Relaxed structures from a DFT study of Hg on Zn's site at the threading edge (a-type) dislocation in ZnO (P63mc)

They can include metastable forms and reference structures, such as a clean host or a free molecule. Learned potentials proposed many of the starting structures, and made any amorphous part.

The defect in the perfect supercell (HgO336Zn335, charge +2), relaxed in r2SCAN:
672
Lattice="17.7938 -19.6126 0 21.0291 19.6126 0 0 0 10.4225" pbc="T T T"
Hg 17.794 -17.742 0.004
O 16.176 -14.934 1.971
O 19.412 -14.933 1.971
O 22.652 -14.94 1.966
O 11.319 -12.139 1.967
O 14.549 -12.132 1.969
O 17.794 -12.134 1.963
O 21.039 -12.131 1.969
O 24.269 -12.138 1.967
O 9.704 -9.339 1.966
O 12.936 -9.334 1.966
O 16.175 -9.335 1.965
O 19.414 -9.335 1.965
O 22.652 -9.333 1.966
O 25.885 -9.337 1.966
O 8.088 -6.539 1.965
O 11.322 -6.535 1.965
O 14.558 -6.535 1.965
O 17.794 -6.535 1.965
O 21.031 -6.535 1.965
O 24.267 -6.534 1.965
O 27.501 -6.537 1.965
O 30.735 -6.54 1.965
O 6.472 -3.739 1.965
O 9.707 -3.735 1.965
O 12.942 -3.734 1.965
O 16.177 -3.734 1.965
O 19.412 -3.734 1.965
O 22.647 -3.734 1.965
O 25.883 -3.734 1.965
O 29.116 -3.736 1.965
O 32.351 -3.739 1.966
O 1.625 -0.939 1.972
O 4.858 -0.937 1.963
O 8.092 -0.934 1.965
O 11.326 -0.933 1.965
O 14.561 -0.933 1.965
O 17.795 -0.933 1.965
O 21.029 -0.933 1.965
O 24.263 -0.934 1.965
O 27.497 -0.934 1.965
O 30.731 -0.934 1.965
O 33.965 -0.938 1.963
O 37.198 -0.939 1.972
O 3.244 1.864 1.971
O 6.484 1.872 1.969
O 9.714 1.87 1.966
O 12.946 1.869 1.965
O 16.178 1.868 1.965
O 19.412 1.868 1.965
O 22.645 1.868 1.965
O 25.878 1.868 1.966
O 29.11 1.869 1.966
O 32.34 1.871 1.969
O 35.58 1.864 1.972
O 8.093 4.672 1.966
O 11.327 4.67 1.966
O 14.561 4.669 1.965
O 17.795 4.669 1.965
O 21.028 4.669 1.965
O 24.262 4.669 1.965
O 27.496 4.67 1.966
O 30.731 4.671 1.967
O 33.966 4.672 1.966
O 9.709 7.473 1.966
O 12.943 7.47 1.965
O 16.177 7.469 1.965
O 19.411 7.469 1.965
O 22.646 7.469 1.966
O 25.88 7.47 1.966
O 29.114 7.471 1.966
O 11.325 10.273 1.965
O 14.559 10.269 1.966
O 17.794 10.269 1.966
O 21.029 10.269 1.966
O 24.263 10.27 1.966
O 27.499 10.27 1.966
O 16.174 13.067 1.967
O 19.411 13.069 1.967
O 22.646 13.069 1.967
O 25.883 13.068 1.967
O 17.791 15.863 1.969
O 21.029 15.871 1.966
O 24.267 15.864 1.969
O 17.794 -17.745 2.248
Zn 14.556 -15.875 2.588
Zn 21.032 -15.875 2.587
Zn 12.936 -13.073 2.596
Zn 16.172 -13.057 2.591
Zn 19.417 -13.057 2.591
Zn 22.652 -13.072 2.596
Zn 11.321 -10.271 2.594
Zn 14.555 -10.263 2.594
Zn 17.794 -10.266 2.592
Zn 21.034 -10.263 2.594
Zn 24.267 -10.271 2.593
Zn 27.501 -10.273 2.593
Zn 9.706 -7.471 2.593
Zn 12.94 -7.466 2.593
Zn 16.176 -7.467 2.592
Zn 19.413 -7.467 2.592
Zn 22.649 -7.465 2.593
Zn 25.883 -7.47 2.593
Zn 29.117 -7.473 2.593
Zn 4.859 -4.678 2.595
Zn 8.091 -4.671 2.592
Zn 11.324 -4.668 2.592
Zn 14.56 -4.667 2.592
Zn 17.795 -4.667 2.592
Zn 21.03 -4.667 2.592
Zn 24.265 -4.667 2.592
Zn 27.499 -4.67 2.592
Zn 30.732 -4.672 2.592
Zn 3.248 -1.881 2.591
Zn 6.476 -1.871 2.592
Zn 9.71 -1.868 2.592
Zn 12.944 -1.867 2.592
Zn 16.178 -1.867 2.592
Zn 19.412 -1.867 2.592
Zn 22.646 -1.867 2.592
Zn 25.88 -1.868 2.592
Zn 29.114 -1.869 2.592
Zn 32.347 -1.872 2.592
Zn 35.575 -1.882 2.591
Zn 4.871 0.929 2.59
Zn 8.099 0.933 2.594
Zn 11.33 0.933 2.593
Zn 14.562 0.933 2.592
Zn 17.795 0.933 2.592
Zn 21.028 0.934 2.592
Zn 24.261 0.933 2.593
Zn 27.493 0.933 2.593
Zn 30.724 0.932 2.595
Zn 33.952 0.929 2.591
Zn 6.476 3.74 2.596
Zn 9.71 3.737 2.593
Zn 12.944 3.735 2.593
Zn 16.178 3.735 2.592
Zn 19.412 3.735 2.592
Zn 22.645 3.735 2.593
Zn 25.879 3.735 2.593
Zn 29.113 3.736 2.594
Zn 32.348 3.738 2.596
Zn 8.092 6.54 2.594
Zn 11.325 6.537 2.593
Zn 14.56 6.536 2.593
Zn 17.794 6.535 2.593
Zn 21.029 6.535 2.593
Zn 24.263 6.536 2.593
Zn 27.497 6.537 2.593
Zn 30.732 6.538 2.594
Zn 12.941 9.337 2.593
Zn 16.176 9.336 2.593
Zn 19.411 9.336 2.593
Zn 22.646 9.336 2.593
Zn 25.881 9.337 2.593
Zn 29.117 9.338 2.594
Zn 14.556 12.136 2.593
Zn 17.793 12.136 2.594
Zn 21.029 12.136 2.594
Zn 24.265 12.137 2.594
Zn 27.502 12.137 2.594
Zn 16.17 14.934 2.595
Zn 19.412 14.936 2.596
Zn 22.646 14.936 2.596
Zn 21.029 17.741 2.588
Zn 17.794 -15.826 2.652
Zn 1.662 0.908 2.652
Zn 37.161 0.908 2.652
O 14.55 -15.871 4.565
O 17.794 -15.851 4.63
O 21.038 -15.871 4.565
O 12.938 -13.072 4.574
O 16.173 -13.06 4.568
O 19.416 -13.06 4.568
O 22.651 -13.071 4.574
O 11.322 -10.271 4.572
O 14.556 -10.264 4.572
O 17.794 -10.267 4.571
O 21.032 -10.264 4.572
O 24.267 -10.27 4.572
O 27.5 -10.272 4.571
O 9.706 -7.471 4.571
O 12.941 -7.466 4.571
O 16.177 -7.467 4.57
O 19.412 -7.467 4.57
O 22.648 -7.466 4.571
O 25.882 -7.47 4.571
O 29.116 -7.472 4.571
O 4.858 -4.676 4.572
O 8.091 -4.671 4.57
O 11.325 -4.668 4.57
O 14.56 -4.667 4.57
O 17.794 -4.667 4.57
O 21.029 -4.667 4.57
O 24.264 -4.667 4.571
O 27.498 -4.669 4.571
O 30.732 -4.671 4.571
O 3.246 -1.878 4.568
O 6.475 -1.87 4.57
O 9.709 -1.868 4.57
O 12.943 -1.867 4.57
O 16.178 -1.867 4.57
O 19.412 -1.866 4.57
O 22.646 -1.867 4.57
O 25.88 -1.867 4.57
O 29.114 -1.869 4.57
O 32.348 -1.87 4.571
O 35.577 -1.879 4.568
O 1.639 0.922 4.63
O 4.868 0.931 4.568
O 8.097 0.933 4.572
O 11.329 0.934 4.571
O 14.562 0.934 4.57
O 17.795 0.934 4.57
O 21.028 0.934 4.57
O 24.262 0.934 4.571
O 27.494 0.934 4.571
O 30.726 0.932 4.572
O 33.956 0.93 4.568
O 37.184 0.922 4.631
O 6.475 3.738 4.574
O 9.709 3.737 4.571
O 12.943 3.736 4.571
O 16.177 3.736 4.571
O 19.411 3.736 4.571
O 22.645 3.736 4.571
O 25.88 3.736 4.571
O 29.114 3.736 4.572
O 32.348 3.737 4.574
O 8.091 6.54 4.572
O 11.325 6.538 4.571
O 14.559 6.537 4.571
O 17.794 6.537 4.571
O 21.029 6.536 4.571
O 24.263 6.537 4.571
O 27.498 6.537 4.572
O 30.733 6.538 4.572
O 12.94 9.338 4.571
O 16.176 9.337 4.571
O 19.411 9.337 4.572
O 22.646 9.337 4.572
O 25.882 9.338 4.572
O 29.117 9.339 4.572
O 14.556 12.137 4.571
O 17.793 12.137 4.572
O 21.029 12.138 4.572
O 24.265 12.138 4.572
O 27.502 12.138 4.572
O 16.171 14.936 4.572
O 19.411 14.938 4.574
O 22.647 14.938 4.574
O 21.029 17.734 4.565
Zn 17.794 -17.744 5.188
Zn 16.154 -14.924 5.2
Zn 19.434 -14.924 5.2
Zn 22.654 -14.938 5.203
Zn 11.319 -12.138 5.2
Zn 14.553 -12.131 5.199
Zn 17.794 -12.135 5.199
Zn 21.035 -12.131 5.198
Zn 24.269 -12.137 5.199
Zn 9.704 -9.338 5.199
Zn 12.937 -9.333 5.198
Zn 16.176 -9.334 5.198
Zn 19.412 -9.334 5.198
Zn 22.651 -9.333 5.198
Zn 25.884 -9.337 5.198
Zn 8.088 -6.538 5.198
Zn 11.322 -6.534 5.198
Zn 14.559 -6.534 5.198
Zn 17.794 -6.534 5.197
Zn 21.03 -6.534 5.198
Zn 24.266 -6.534 5.198
Zn 27.5 -6.536 5.198
Zn 30.734 -6.538 5.198
Zn 6.473 -3.737 5.198
Zn 9.707 -3.735 5.197
Zn 12.942 -3.734 5.197
Zn 16.177 -3.734 5.197
Zn 19.412 -3.733 5.197
Zn 22.647 -3.734 5.197
Zn 25.882 -3.734 5.198
Zn 29.116 -3.736 5.198
Zn 32.349 -3.738 5.198
Zn 1.622 -0.962 5.2
Zn 37.201 -0.962 5.2
Zn 4.857 -0.935 5.199
Zn 8.092 -0.934 5.197
Zn 11.326 -0.933 5.197
Zn 14.56 -0.933 5.197
Zn 17.795 -0.933 5.197
Zn 21.029 -0.933 5.197
Zn 24.263 -0.933 5.198
Zn 27.497 -0.934 5.198
Zn 30.731 -0.935 5.198
Zn 33.966 -0.936 5.199
Zn 3.262 1.879 5.2
Zn 6.482 1.87 5.198
Zn 9.713 1.87 5.198
Zn 12.945 1.869 5.198
Zn 16.178 1.869 5.198
Zn 19.412 1.868 5.198
Zn 22.645 1.868 5.198
Zn 25.878 1.869 5.198
Zn 29.11 1.869 5.199
Zn 32.341 1.869 5.199
Zn 35.561 1.878 5.2
Zn 8.093 4.672 5.199
Zn 11.327 4.671 5.198
Zn 14.56 4.67 5.198
Zn 17.794 4.669 5.198
Zn 21.028 4.669 5.198
Zn 24.262 4.67 5.198
Zn 27.496 4.67 5.199
Zn 30.73 4.671 5.2
Zn 33.963 4.674 5.203
Zn 9.709 7.473 5.199
Zn 12.942 7.471 5.198
Zn 16.177 7.47 5.198
Zn 19.411 7.47 5.198
Zn 22.646 7.47 5.198
Zn 25.88 7.471 5.199
Zn 29.115 7.472 5.199
Zn 11.324 10.274 5.198
Zn 14.558 10.27 5.198
Zn 17.793 10.27 5.199
Zn 21.029 10.27 5.199
Zn 24.264 10.27 5.199
Zn 27.499 10.271 5.199
Zn 16.174 13.069 5.199
Zn 19.411 13.07 5.2
Zn 22.647 13.07 5.2
Zn 25.884 13.069 5.199
Zn 17.789 15.867 5.199
Zn 21.029 15.869 5.203
Zn 24.269 15.867 5.199
O 17.794 -17.744 7.197
O 16.15 -14.924 7.172
O 19.438 -14.924 7.172
O 22.656 -14.937 7.181
O 11.318 -12.137 7.178
O 14.551 -12.13 7.176
O 17.794 -12.137 7.178
O 21.038 -12.13 7.176
O 24.27 -12.136 7.178
O 9.703 -9.338 7.177
O 12.936 -9.333 7.176
O 16.176 -9.335 7.176
O 19.413 -9.335 7.176
O 22.652 -9.332 7.176
O 25.885 -9.337 7.177
O 8.088 -6.538 7.176
O 11.322 -6.535 7.176
O 14.559 -6.535 7.176
O 17.794 -6.535 7.176
O 21.03 -6.534 7.176
O 24.267 -6.534 7.176
O 27.501 -6.537 7.176
O 30.734 -6.539 7.176
O 6.473 -3.738 7.176
O 9.707 -3.735 7.176
O 12.942 -3.734 7.176
O 16.177 -3.734 7.176
O 19.412 -3.734 7.176
O 22.647 -3.734 7.176
O 25.882 -3.734 7.176
O 29.116 -3.736 7.176
O 32.35 -3.739 7.176
O 1.62 -0.966 7.172
O 37.203 -0.966 7.172
O 4.856 -0.936 7.178
O 8.092 -0.934 7.176
O 11.326 -0.934 7.176
O 14.561 -0.933 7.176
O 17.795 -0.933 7.176
O 21.029 -0.934 7.176
O 24.263 -0.934 7.176
O 27.498 -0.934 7.176
O 30.731 -0.936 7.176
O 33.967 -0.936 7.178
O 3.264 1.882 7.172
O 6.484 1.87 7.176
O 9.714 1.869 7.176
O 12.946 1.869 7.176
O 16.179 1.868 7.176
O 19.412 1.868 7.176
O 22.645 1.868 7.176
O 25.877 1.868 7.176
O 29.109 1.869 7.176
O 32.339 1.869 7.176
O 35.559 1.881 7.172
O 8.095 4.672 7.178
O 11.328 4.67 7.177
O 14.561 4.669 7.176
O 17.795 4.669 7.176
O 21.028 4.669 7.176
O 24.262 4.669 7.176
O 27.495 4.67 7.177
O 30.729 4.671 7.178
O 33.961 4.675 7.182
O 9.709 7.473 7.177
O 12.943 7.47 7.176
O 16.177 7.469 7.176
O 19.411 7.469 7.177
O 22.646 7.469 7.177
O 25.88 7.47 7.177
O 29.114 7.471 7.177
O 11.325 10.273 7.176
O 14.558 10.269 7.176
O 17.794 10.269 7.177
O 21.029 10.269 7.177
O 24.264 10.269 7.177
O 27.499 10.27 7.177
O 16.174 13.067 7.177
O 19.41 13.068 7.178
O 22.647 13.068 7.178
O 25.884 13.067 7.177
O 17.789 15.864 7.176
O 21.029 15.866 7.182
O 24.269 15.865 7.176
Zn 17.794 -15.845 7.743
Zn 1.646 0.918 7.744
Zn 37.178 0.918 7.743
Zn 14.55 -15.872 7.814
Zn 21.038 -15.872 7.814
Zn 12.937 -13.069 7.804
Zn 16.171 -13.061 7.808
Zn 19.418 -13.06 7.808
Zn 22.651 -13.069 7.804
Zn 11.321 -10.27 7.804
Zn 14.556 -10.264 7.803
Zn 17.794 -10.267 7.803
Zn 21.033 -10.263 7.803
Zn 24.267 -10.269 7.804
Zn 27.501 -10.273 7.804
Zn 9.706 -7.471 7.804
Zn 12.94 -7.466 7.803
Zn 16.177 -7.467 7.803
Zn 19.412 -7.467 7.803
Zn 22.649 -7.465 7.803
Zn 25.883 -7.47 7.803
Zn 29.117 -7.472 7.803
Zn 4.859 -4.678 7.803
Zn 8.091 -4.671 7.803
Zn 11.325 -4.668 7.803
Zn 14.56 -4.667 7.803
Zn 17.795 -4.667 7.803
Zn 21.03 -4.667 7.803
Zn 24.265 -4.667 7.803
Zn 27.499 -4.67 7.803
Zn 30.732 -4.672 7.803
Zn 3.245 -1.88 7.808
Zn 6.475 -1.87 7.803
Zn 9.709 -1.868 7.803
Zn 12.944 -1.867 7.803
Zn 16.178 -1.867 7.803
Zn 19.412 -1.867 7.803
Zn 22.646 -1.867 7.803
Zn 25.88 -1.868 7.803
Zn 29.114 -1.869 7.803
Zn 32.348 -1.871 7.803
Zn 35.579 -1.881 7.808
Zn 4.869 0.932 7.808
Zn 8.099 0.933 7.803
Zn 11.33 0.933 7.803
Zn 14.562 0.933 7.803
Zn 17.795 0.933 7.803
Zn 21.028 0.933 7.803
Zn 24.261 0.933 7.803
Zn 27.494 0.933 7.803
Zn 30.724 0.932 7.803
Zn 33.955 0.931 7.809
Zn 6.478 3.736 7.803
Zn 9.711 3.736 7.804
Zn 12.944 3.735 7.803
Zn 16.178 3.735 7.803
Zn 19.412 3.734 7.803
Zn 22.645 3.735 7.803
Zn 25.879 3.735 7.804
Zn 29.112 3.735 7.804
Zn 32.345 3.735 7.804
Zn 8.092 6.539 7.804
Zn 11.325 6.537 7.804
Zn 14.56 6.536 7.803
Zn 17.794 6.535 7.803
Zn 21.029 6.535 7.804
Zn 24.263 6.536 7.804
Zn 27.497 6.537 7.804
Zn 30.732 6.538 7.804
Zn 12.941 9.337 7.803
Zn 16.176 9.336 7.804
Zn 19.411 9.336 7.804
Zn 22.646 9.336 7.804
Zn 25.882 9.336 7.804
Zn 29.117 9.338 7.804
Zn 14.555 12.136 7.803
Zn 17.792 12.136 7.804
Zn 21.029 12.136 7.804
Zn 24.266 12.136 7.804
Zn 27.502 12.137 7.803
Zn 16.17 14.934 7.803
Zn 19.408 14.935 7.804
Zn 22.65 14.936 7.804
Zn 21.029 17.734 7.814
O 17.794 -15.637 9.699
O 1.824 0.815 9.7
O 36.999 0.815 9.7
O 14.552 -15.872 9.796
O 21.037 -15.872 9.796
O 12.933 -13.068 9.783
O 22.655 -13.067 9.783
O 16.155 -13.02 9.784
O 19.433 -13.02 9.784
O 11.321 -10.269 9.783
O 17.794 -10.255 9.781
O 24.268 -10.268 9.783
O 27.501 -10.272 9.782
O 14.55 -10.249 9.781
O 21.039 -10.249 9.781
O 9.707 -7.471 9.782
O 12.939 -7.461 9.781
O 16.176 -7.462 9.781
O 19.413 -7.462 9.781
O 22.651 -7.46 9.781
O 25.883 -7.469 9.782
O 29.115 -7.473 9.782
O 4.868 -4.689 9.781
O 8.094 -4.673 9.782
O 11.326 -4.666 9.781
O 14.56 -4.665 9.781
O 17.795 -4.665 9.781
O 21.03 -4.665 9.781
O 24.265 -4.665 9.781
O 27.497 -4.67 9.782
O 30.728 -4.674 9.782
O 3.271 -1.913 9.784
O 6.486 -1.876 9.781
O 9.714 -1.869 9.781
O 12.945 -1.867 9.781
O 16.178 -1.866 9.781
O 19.412 -1.866 9.781
O 22.645 -1.866 9.781
O 25.878 -1.867 9.781
O 29.109 -1.87 9.782
O 32.337 -1.877 9.781
O 35.552 -1.914 9.784
O 4.911 0.926 9.784
O 8.114 0.932 9.78
O 11.335 0.933 9.781
O 14.564 0.934 9.781
O 17.796 0.934 9.781
O 21.028 0.934 9.781
O 24.259 0.934 9.781
O 27.488 0.933 9.781
O 30.709 0.931 9.781
O 33.912 0.925 9.784
O 6.481 3.741 9.783
O 9.712 3.738 9.783
O 12.945 3.736 9.782
O 16.178 3.736 9.782
O 19.411 3.735 9.782
O 22.645 3.735 9.782
O 25.878 3.736 9.782
O 29.111 3.737 9.783
O 32.342 3.739 9.783
O 8.094 6.541 9.783
O 11.326 6.538 9.782
O 14.56 6.537 9.782
O 17.794 6.536 9.782
O 21.028 6.536 9.782
O 24.263 6.536 9.782
O 27.497 6.537 9.782
O 30.73 6.54 9.783
O 12.94 9.336 9.782
O 16.175 9.336 9.782
O 19.411 9.335 9.782
O 22.646 9.336 9.782
O 25.881 9.337 9.783
O 29.117 9.338 9.782
O 14.552 12.133 9.782
O 17.792 12.134 9.783
O 21.029 12.134 9.783
O 24.265 12.135 9.783
O 27.505 12.133 9.782
O 16.161 14.923 9.781
O 19.41 14.932 9.784
O 22.648 14.932 9.784
O 21.029 17.736 9.796
Zn 16.141 -14.883 10.415
Zn 19.447 -14.883 10.415
Zn 22.662 -14.933 10.41
Zn 11.315 -12.135 10.411
Zn 14.535 -12.11 10.414
Zn 17.794 -12.124 10.405
Zn 21.053 -12.11 10.414
Zn 24.274 -12.134 10.411
Zn 9.702 -9.337 10.41
Zn 12.931 -9.325 10.411
Zn 16.174 -9.329 10.409
Zn 19.414 -9.329 10.409
Zn 22.657 -9.325 10.411
Zn 25.886 -9.335 10.41
Zn 8.089 -6.539 10.409
Zn 11.32 -6.532 10.41
Zn 14.558 -6.532 10.409
Zn 17.794 -6.532 10.409
Zn 21.031 -6.531 10.409
Zn 24.268 -6.531 10.41
Zn 27.5 -6.536 10.409
Zn 30.733 -6.54 10.409
Zn 6.476 -3.741 10.409
Zn 9.708 -3.734 10.409
Zn 12.943 -3.733 10.409
Zn 16.177 -3.733 10.409
Zn 19.412 -3.732 10.409
Zn 22.647 -3.733 10.409
Zn 25.882 -3.733 10.409
Zn 29.114 -3.737 10.409
Zn 32.346 -3.742 10.409
Zn 1.651 -0.993 10.415
Zn 37.172 -0.993 10.415
Zn 4.866 -0.941 10.405
Zn 8.097 -0.935 10.408
Zn 11.329 -0.933 10.409
Zn 14.562 -0.932 10.409
Zn 17.795 -0.932 10.409
Zn 21.029 -0.932 10.409
Zn 24.262 -0.933 10.409
Zn 27.495 -0.933 10.409
Zn 30.726 -0.936 10.409
Zn 33.956 -0.942 10.405
Zn 3.305 1.87 10.415
Zn 6.509 1.875 10.413
Zn 9.723 1.871 10.411
Zn 12.949 1.87 10.41
Zn 16.18 1.869 10.409
Zn 19.412 1.869 10.409
Zn 22.643 1.869 10.409
Zn 25.874 1.869 10.41
Zn 29.1 1.871 10.411
Zn 32.314 1.874 10.414
Zn 35.518 1.869 10.415
Zn 8.098 4.675 10.411
Zn 11.329 4.671 10.41
Zn 14.562 4.67 10.409
Zn 17.795 4.669 10.409
Zn 21.028 4.669 10.409
Zn 24.261 4.67 10.41
Zn 27.494 4.671 10.41
Zn 30.725 4.674 10.411
Zn 33.955 4.678 10.41
Zn 9.711 7.474 10.41
Zn 12.943 7.47 10.41
Zn 16.177 7.469 10.41
Zn 19.411 7.469 10.41
Zn 22.645 7.469 10.41
Zn 25.879 7.47 10.41
Zn 29.113 7.472 10.411
Zn 11.325 10.273 10.41
Zn 14.557 10.267 10.41
Zn 17.793 10.267 10.41
Zn 21.028 10.267 10.41
Zn 24.263 10.268 10.41
Zn 27.499 10.268 10.41
Zn 16.17 13.059 10.411
Zn 19.411 13.064 10.411
Zn 22.646 13.064 10.411
Zn 25.887 13.06 10.411
Zn 17.78 15.841 10.414
Zn 24.278 15.842 10.414
Zn 21.029 15.86 10.411
